Calculated properties

* C₁₈H₂₀CdN₆O₈ in #2: r2SCAN+rVV10 calculated electronic band gap 3.28 eV
* Li₄Sc₃SbS₈ in #166: HSE calculated electronic band gap 1.79 eV
* Zn4Si2O7(OH)2 in Cm: HSE calculated electronic band gap 5.13 eV
* Mg₂CdOsO₆ in #146: HSE calculated electronic band gap 0.69 eV
* Ta₂FeCo₃ in #166: r²SCAN calculated electronic band gap 0.00 eV
* Sr₂CuTaO₆ in #225: HSE calculated electronic band gap 2.47 eV
* sodium plumbate in #12: HSE calculated electronic band gap 2.58 eV
* KNp₃O₉ in #1: r2SCAN+U calculated electronic band gap 1.38 eV